Simulation summary

Task: estimate the r2SCAN+rVV10 result for a Si atom (bonded to 4 F, and to 2 O of the surface) of intact adsorbed SiF4 on hydroxylated monoclinic ZrO2(-111) surface (4.5 bridging OH/nm²) (coverage 0.75 per nm²) (remark: a bond of the surface opens).
Answer: min. Si-F bond distance 1.62 Å, maximum bond distance r_max(Si–F) 1.77 Å, minimum Si–O bond distance to the substrate 1.78 Å, largest Si(adsorbate)–O(surface) bond distance 1.80 Å and z − z(top heavy atom of the adsorbate-free surface) 0.8 Å

Task: estimate the LAK on r2SCAN geometries result for a Zn atom (bonded to 5 O at 2.03 to 2.12 Å) in amorphous In-Zn-O with In:Zn = 1:3 (defect-free, quenched sample 5) (remark: such values missed their lab check; a learned potential made the glass).
Answer: ⁶⁷Zn quadrupolar coupling constant C_Q 19.5 MHz

Q: What does PBEsol on r2SCAN geometries give for the Ta_i defect in hexagonal zirconium diboride (ZrB2) (P6/mmm, hexagonal) (remark: not checked against measurements; may not be converged with the cell's size)?
A: The E_sol(Ta) vs. bulk Ta is 13.31 eV.

Task: estimate the LAK result for Ti_Zr in an amorphous-ZrO2 stack between TiN(001) electrodes carrying 5.2×10¹⁴ additional O per cm² (2.3 Å from the electrode's outer plane at interface 1, at a site bonded to 1 N + 6 O, 8.6×10¹³ per cm²) (remark: one site in one model).
Answer: electron transfer to the electrode from the defect (QTAIM/Bader), number of electrons -0.04 and charge state of the Ti atom by Bader charge partitioning 2.36 e

Task: estimate the r2SCAN+rVV10 result for FE Hf0.5Zr0.5O2(111) (Pca2_1) between (111)-oriented iridium plates with no voltage across them (6 cation planes thick, ordered alloy, fcc Ir strained to fit the film, abrupt single-domain model, polarization counted from cubic fluorite, with 1/2 O removed and 1/2 F added for each outermost cation at its top interface, polarized toward the top interface) (remark: the same calculation in HSE06 missed its lab check).
Answer: electron SBH at the interface on the tail side of the polarization vector 2.08 eV, Schottky barrier for electrons ΦBn (P toward the contact) 2.06 eV, hole barrier Φh at the interface with negative bound polarization charge 2.48 eV and hole injection barrier at the electrode to which the polarization points 2.50 eV

Q: What does HSE06-D3(BJ)//r2SCAN+rVV10 give for the etch step COF2(g) → COF (on 1 In and 1 O) + F (on 2 In), with the surface's In-O parted (COF2 breaking its C-F bond) on pristine (111) facet of bixbyite-phase In2O3 (1.78 nm² cell) (remark: not checked against measurements)?
A: The ΔE_rxn from isolated reactants to product is -2.27 eV.

Q: What does r2SCAN ΔSCF on r2SCAN+rVV10 geometries give for a C atom (in a molecule with no bond to the surface; bonded to 3 H and C) of intact adsorbed SiMe3(OEt) on hydroxylated α-Al2O3(0001) surface with 15.3 bridging OH groups per nm² (coverage 0.73 per nm²) (remark: its lab check passed, but had no case like this)?
A: The C 1s binding energy (referenced to the vacuum level of the adsorbate-free surface, calibrated to one measured line) is 289.70 eV.

Q: What does HSE06 ΔSCF on r2SCAN geometries give for an O atom (of a hydroxyl; neighbours Ga at 1.86 Å (which has 5 O), Ga at 1.94 Å (5 O); H at 0.997 Å; 1.0 Å from the defect) at interstitial H (charge +1; as a hydroxyl; nearest metals Ga at 2.3 Å, Ga at 2.3 Å, Ga at 2.5 Å, Ga at 3.3 Å and Ga at 3.3 Å) in amorphous Ga-Zn-O with Ga:Zn = 5:1 (remark: a learned potential made the glass; without the cell's charged background, about 0.2 eV higher per unit of positive charge)?
A: The O 1s XPS binding energy shift vs. the mean over O atoms in the defect-free film is 1.15 eV.

Q: What does r2SCAN+rVV10 give for a Pca2_1 HfO2 (111) slab in vacuum (6 cation layers) (polar axis c, with 1 × (OH⁻ added on the positive face and H⁺ added on the negative face) per 45 Å² cell) (remark: the same calculation in HSE06 missed its lab check; sensitive to the arrangement of H; the k-mesh can miss a band edge)?
A: The bulk-referenced ionization potential of the positively polarized surface is 7.05 eV and the ionisation energy from the bulk band edge (polarisation's negative face) is 6.50 eV.

Q: What does harmonic transition-state theory on rev-vdW-DF2 give for the bond scission of adsorbed OOH that gives OH* and O* on platinum (111) (remark: this method missed its lab check on barriers; no saddle was found on the path)?
A: The log10 of the forward rate coefficient in s⁻¹ at 200 °C is 13.0, the log10 of the forward rate coefficient in s⁻¹ at 300 °C is 13.1, the log10 of the forward rate coefficient in s⁻¹ at 400 °C is 13.1 and the common logarithm of the rate constant of the back reaction in s⁻¹ per site, at 300 °C and unit coverages is -2.4.

Task: estimate the HSE06 on r2SCAN geometries result for an O atom (bonded to 1 In and 3 Zn; 3.25 Å from the defect) at interstitial H (charge +1; as a hydroxyl; nearest metals In at 2.5 Å, Zn at 2.5 Å, Zn at 2.6 Å, Zn at 2.8 Å and Zn at 2.8 Å) in amorphous In-Zn-O with In:Zn = 1:5 (remark: such values missed their lab check; a learned potential made the glass; includes a lasting rearrangement of the glass).
Answer: ¹⁷O quadrupole coupling constant (C_Q) -3.59 MHz

Task: estimate the r²SCAN result for the Be_Ga-F_i associate in gallium nitride (GaN) (charge 0, C1 symmetry, atom: the defect's F, with 1 N and 1 Be as neighbours).
Answer: ωE (stiffest axis, all other atoms clamped) 585 1/cm, single-atom vibrational frequency along the axis of intermediate stiffness with all other atoms frozen 299 1/cm and Einstein wavenumber along the softest principal axis (all other atoms fixed) 194 1/cm

Q: What does PBEsol give for a 4-atom platinum cluster supported on β-Si3N4(10-10) bearing 4.5 NH2 and 4.5 NH per square nanometre (lowest form found, unreacted with the surface) (remark: the same calculation in r2SCAN+rVV10 missed its lab check; an atom lies within the surface; rests on an intact structure that is metastable against reacting with the surface)?
A: The energy gain per atom on clustering of isolated adatoms (positive if clustering is favourable) is 1.09 eV.

Q: What does r2SCAN ΔSCF on r2SCAN+rVV10 geometries give for a surface Ta atom (bonded to 5 N, and to N of the adsorbate; 0.5 Å below the adsorbate-free surface's top heavy atom; one of 3 alike) beside intact adsorbed benzotriazole on uncovered, distorted (100) face of TaN in its cubic phase (coverage 0.65 per nm²) (remark: its lab check passed, but had no case like this; the thin slab distorts; the surface is metastable, as it has a lower form; the slab is probably too thin, so it may be 0.4 eV off; its calibration, in a metal, may not carry over)?
A: The Ta 4f7/2 BE (vs. EF, one-point calibration to experiment) is 23.94 eV.

Task: estimate the LAK on r2SCAN geometries result for the 90 O atoms in amorphous In-Zn-O with In:Zn = 1:1 (defect-free, quenched sample 5) (remark: such values missed their lab check; a learned potential made the glass).
Answer: overall mean magnitude of the ¹⁷O NMR quadrupolar coupling C_Q 2.56 MHz, mean absolute ¹⁷O C_Q of the 16 OM3 sites (M = metal) 3.84 MHz, mean absolute ¹⁷O C_Q of the 71 OM4 sites (M = metal) 2.32 MHz and mean absolute ¹⁷O C_Q of the 3 OM5 sites (M = metal) 1.49 MHz

Q: What does harmonic transition-state theory on optB88-vdW//rev-vdW-DF2 give for the surface reaction NiCl2* + H* → NiCl* + HCl* on an Ni/Si-terminated NiSi(111) slab precovered with 2.6 H adatoms per nm² (1.16 nm² cell) (remark: the same calculation in rev-vdW-DF2 missed its lab check on clean surfaces' barriers; the layer rearranges into a higher form than its reference, and a lower one may exist; the barrier may be too low, as DFT didn't follow the whole path)?
A: The common logarithm of the rate constant of the back reaction in s⁻¹ per site, at 300 °C and unit coverages is 10.7.

Q: What does PBEsol on r2SCAN geometries give for the Cd_i defect in cubic nickel disilicide (NiSi2) (Fm-3m, cubic) (remark: not checked against measurements; it pushes an atom of Si off its site)?
A: The E_sol(Cd) vs. bulk Cd is 4.49 eV.

Task: estimate the r2SCAN+rVV10 result for one Cd atom on a free-standing 1H-WS2 sheet with an O impurity on one S site of the upper surface (remark: this method missed its lab check).
Answer: E_ads at the most favorable site, referenced to the isolated atom, positive for binding 0.38 eV, ETS − E_free atom for penetration through the sheet 7.95 eV, energy at the most stable site relative to bulk Cd 0.95 eV, transition-state energy for passing through the sheet, relative to bulk Cd 9.28 eV, energy at the most stable site relative to an adatom on the pristine sheet -0.17 eV and transition-state energy for passing through the sheet, relative to an adatom on the pristine sheet 8.17 eV

Q: What does HSE06 on r2SCAN geometries give for a Zn atom (neighbours O at 1.94, 1.97, 2.04 and 2.05 Å; nearest metal Ga at 3.18 Å; 5.08 Å from the defect) at an O vacancy holding one H (charge 0; as H on metal; the missing O was bonded to 2 Ga and 1 Zn; nearest metals Ga at 1.9 Å, Ga at 2.1 Å, Zn at 2.5 Å, Zn at 2.8 Å and Zn at 2.8 Å) in amorphous Ga-Zn-O with Ga:Zn = 1:5 (remark: a learned potential made the glass; it may ionize in a larger cell; this form is never the stable one in HSE06)?
A: The s contribution to the local spin moment in the PAW sphere is 0.002 electrons, the spin-up minus spin-down p occupancy of the atom's PAW sphere is 0.001 electrons and the spin-up minus spin-down d occupation in the atom's PAW sphere is 0.000 electrons.

Task: estimate the HSE06 result for the C_As-v_B associate in cubic boron arsenide (F-43m, cubic) (in its lowest form at each charge) (remark: the spin is unsure; not checked against measurements).
Answer: (2-/1-) thermodynamic transition level above the valence band edge 1.11 eV, d(ET − EV)/dp, -1/-2 level -3 meV/GPa and d(EC − ET)/dp, -1/-2 level -4 meV/GPa

Q: What does HSE06 (relaxed in HSE06) give for a-InGaZnO (In:Ga:Zn = 3:1:1) with one O atom replaced by F (at an O site originally bonded to In at 2.10 Å, In at 2.18 Å, In at 2.23 Å, In at 2.40 Å, Fermi level at the conduction band minimum, against ½F2 and ½O2) (remark: a learned potential made the glass; not checked against measurements; one site in one model; includes a lasting rearrangement of the glass)?
A: The E_form, charge state +1 is -1.06 eV.

Task: estimate the r²SCAN result for a Ga atom (neighbours O at 1.82, 1.85 and 1.93 Å; nearest metal Ga at 2.61 Å; 3.27 Å from the defect) with the most spin in its sphere at an O vacancy holding one H (charge 0; as H on metal; the missing O was bonded to 3 Ga; nearest metals Ga at 1.5 Å, Ga at 2.0 Å, Ga at 3.0 Å, Ga at 3.2 Å and Ga at 3.3 Å) in amorphous-phase Ga2O3 (remark: a learned potential made the glass; this form is never the stable one in HSE06).
Answer: s contribution to the local spin moment in the PAW sphere 0.102 electrons, spin-up minus spin-down p occupancy of the atom's PAW sphere 0.096 electrons and spin-up minus spin-down d occupation in the atom's PAW sphere 0.015 electrons

Task: estimate the PBEsol on rescaled r2SCAN geometries result for (001) cleavage with B occupying interstitial sites on the fracture plane in tetragonal molybdenum disilicide (MoSi2) (I4/mmm, tetragonal) (C11b structure, 2.44 B per nm² or 1 per 4 primitive cells of the plane, neutral cell, cut between atomic planes 1.33 Å apart, with Si outermost on both sides) (remark: not checked against measurements).
Answer: change in unrelaxed cleavage energy per B atom with respect to the pristine crystal -1.76 eV, rigid-block cohesive strength estimated at the separation of maximum traction in r2SCAN 32.7 GPa and relative change in cohesive strength vs. the pure crystal (estimated at the r2SCAN peak-stress separation) -8.6 %

Task: estimate the HSE06 on r2SCAN geometries result for an O atom (bonded to 2 In and 1 Ga; 2.53 Å from the defect) at interstitial H (charge -1; as a hydroxyl; nearest metals Ga at 2.4 Å, In at 2.7 Å, In at 2.8 Å, Ga at 2.8 Å and In at 3.0 Å) in amorphous In-Ga-O with In:Ga = 2:1 (remark: such values missed their lab check; a learned potential made the glass; it may ionize in a larger cell; metals trap two of the electrons, and in HSE06 such forms are almost never as stable as charge +1).
Answer: ¹⁷O quadrupole coupling constant (C_Q) 6.17 MHz

Task: estimate the r²SCAN result for P-doped layered hexagonal Al0.67Sc0.33N, held flat, with P on 4.17% of anion sites (stress-free, one quasi-random Al32Sc16P2N46 cell) (remark: not checked against measurements).
Answer: unit-cell edge length a 3.479 Å and c-axis lattice parameter 4.300 Å

Q: What does harmonic transition-state theory on rev-vdW-DF2 give for the step MoCl5* + Al* → MoCl4* + AlCl* on Mo(321) with a preadsorbed Al coverage of 5.4 nm⁻² (1.11 nm² cell) (remark: this method missed its lab check on clean surfaces' barriers; it may split as it lands; may be too fast, as any rise to the separated fragments isn't counted)?
A: The log10 of the forward reaction rate per site in s⁻¹ at unit coverages and 200 °C is 10.8, the log10 of the forward reaction rate per site in s⁻¹ at unit coverages and 300 °C is 11.2 and the log10 of the forward reaction rate per site in s⁻¹ at unit coverages and 400 °C is 11.5.

Task: estimate the RPBE + transition-state theory with a kT/h prefactor result for a Si dangling bond (backed by one Ge, one O and one Si) near the interface of HfO2/SiO2 on Si0.5Ge0.5(001) strained to Si (0.4 Å into the Si0.5Ge0.5 from interface 4, the lower (001) face of Si0.5Ge0.5 against SiO2, total charge 0, reaction: Si-H + H2O → Si-OH + H2) (remark: one path at one site in one model; not checked against measurements).
Answer: log10(kf/s⁻¹) with zero-point energy correction at 125 °C -13.4 and log10(kf/s⁻¹) with zero-point energy correction at 400 °C -2.4

Task: estimate the PBEsol result for the band of the antisymmetric stretch of H bonded to Ge and Si (one mode per cell) at the reacting site after the step Ge2H6(g) → Ge2H5* + H* (at the two atoms of one dimer (bare Ge and bare Ge)) on clean Si(001)-(2×1) surface (2.4 nm² cell) (remark: not checked against measurements; the product may have lower forms).
Answer: infrared intensity per cell for polarization perpendicular to the surface 98 km/mol

Task: estimate the harmonic transition-state theory on RPBE//rev-vdW-DF2 result for decomposition of adsorbed SiH(CH3)3 to adsorbed SiH(CH3)2 and adsorbed CH3 on Ir(111) with 7.8 preadsorbed Si atoms per nm² (1.03 nm² cell) (remark: may be too fast, as any rise to the separated fragments isn't counted; the reactant is unbound in this method, so this means little).
Answer: log10 of the forward rate coefficient in s⁻¹ at 200 °C -2.9, log10 of the forward rate coefficient in s⁻¹ at 300 °C -0.3 and log10 of the forward rate coefficient in s⁻¹ at 400 °C 1.5

Task: estimate the r²SCAN result for P substituting for Si at the coincidence interface of tetragonal MoSi2(110) with Ti(0001) (substituting on the most open Si site, one solute atom per 0.71 nm², matched at 4:9 surface cells, rotated by 0.1°, Ti strained by 2.8% and 2.5%) (remark: not checked against measurements; an idealized interface, with no sites tried inside the Ti; a lower structure may exist; a lower, rearranged form isn't counted).
Answer: segregation energy E_seg (zero: solute substituting in bulk MoSi2, negative: bound) -0.51 eV

Task: estimate the r²SCAN result for Bi_i diffusion in tetragonal Ta4N5 (I4/m, tetragonal).
Answer: Bader charge of Bi in the lowest-energy configuration 1.72 e, Bi magnetic moment in the lowest-energy configuration 0 μB, ΔV_rel (ground state) 21.7 Å³ and shortest Bi-N distance in the lowest-energy state 2.14 Å

Q: What does LDA give for orthorhombic antipolar ZrO2 (space group No. 61, Pbca) containing barium on 6.25% of its cation sites and charge-balancing oxygen vacancies on 3.12% of its O sites (clamped to the polar phase's (001) plane at -2% biaxial strain, in its own lowest orientation, one quasi-random Zr30Ba2O62 cell) (remark: not checked against measurements)?
A: The shortest edge length of the pseudo-cubic unit cell is 4.911 Å, the intermediate pseudocubic lattice parameter is 5.149 Å and the length of the longest pseudocubic cell edge is 5.261 Å.